## Ca2VO3 in P-3m1
hybrid DFT (HSE06) results
largest atomic moment: 2.23 μB
magnetisation: 0.00 T
lead of parallel spins over the best other order: -101 meV per magnetic atom

## B1 MgSe
r2SCAN+rVV10 results
shear modulus: 48 GPa
Young's modulus: 116 GPa

## tin tungsten oxide Sn5W8O22 in No. 176
G0W0 from r2SCAN, before the exciton results
theoretical band gap by G0W0, before the exciton: 2.57 eV

## orthorhombic CrVO4 in Cmcm
spin-polarised G0W0 from HSE06 results
margin from the conduction edge up to the lowest empty d level by G0W0 from HSE06: 0.00 eV

## TlY(BO3)2 in No. 148
hybrid DFT (HSE06) results
net moment: 0.00 μB per atom

## thortveitite-type Mg2As2O7
DFT (r2SCAN) results
net moment: 0.00 μB per atom

## magnesium iron oxide Mg3FeO4 in No. 140
r2SCAN+U results
net moment: 0.00 μB per atom

## KPtBi2 intermetallic in No. 160
DFT (r2SCAN) results
energy of formation: -0.39 eV per atom

## C4O2S4 in No. 14
r2SCAN+rVV10 results
density: 2.11 g/cm³
energy above competing phases: 267 meV/atom
cohesive energy: 5.02 eV/atom

## Fe3Ir4 intermetallic in No. 12
DFT (r2SCAN) results
gain of a spin spiral over the lowest collinear order: 0.0 meV per magnetic atom
twist of the spin spiral: 0 ° per nm
angle from collinear of the spiral's nearest spins that turn: 0.00 °

## Fe7Ni3 intermetallic in No. 12, (20-1)-oriented surface
DFT (r2SCAN) results
surface energy: 2.41 J/m²

## calcium molybdenum oxide Ca2MoO5 in No. 5
DFT (r2SCAN) results
density: 3.54 g/cm³
energy above competing phases: 71 meV/atom
cohesive energy: 5.80 eV/atom

## manganese zinc nitride Mn2ZnN in No. 63, spin-restricted
DFT (r2SCAN) results
density: 7.89 g/cm³
cohesive energy: 3.01 eV/atom
states at Fermi level: 1.229 per eV per atom

## barium neodymium ruthenium oxide Ba2NdRuO6 in No. 12
DFT (r2SCAN) results
energy of formation: -2.66 eV per atom

## ZrNiSi in Pnma
DFT (r2SCAN) results
bulk modulus: 173 GPa

## hafnium tungsten nitride HfWN2 in No. 62
DFT (r2SCAN) results
volume: 10.9 Å³ per atom

## K2SO4 in No. 62
DFT (r2SCAN) results
shear modulus: 19 GPa
Young's modulus: 47 GPa
experimental value: shear modulus = 17.4 GPa, Young's modulus = 44.1 GPa

## niobium telluride NbTe3 in No. 63, (010)-oriented surface
r2SCAN+rVV10 results
work function: 5.01 eV

## manganese iron boride Mn2FeB2 in No. 65, (111)-oriented surface
DFT (r2SCAN) results
surface energy: 2.49 J/m²

## calcium iron titanium oxide CaFe3Ti4O12 in No. 204
r2SCAN+U results
energy of formation: -2.78 eV per atom

## ordered In1.5Ga0.5O3 in No. 148
DD-RSH-CAM with spin-orbit coupling results
theoretical excess of the least direct gap over the band gap by DD-RSH-CAM: 0.09 eV

## Ca3Mn2Ge3O12 in I41/a
r2SCAN+U results
net moment: 0.00 μB per atom

## iron silicide Fe11Si5 in No. 221
OFR2 results
theoretical band gap: 0.00 eV

## Cu2MgSnTe4 in I-4
r2SCAN+rVV10 results
energy of formation: -0.35 eV per atom